DFT results

According to DFT (r2SCAN), an O atom (bonded to 2 Ga and 1 Zn at 1.83 to 1.91 Å) in low-density amorphous InGaZnO4 (4.75 g/cm³) (defect-free, melt-quenched sample 7) (remark: such values missed their lab check; a learned potential made the glass) has a NQCC C_Q for ¹⁷O of 4.80 MHz and a ηQ of 0.27.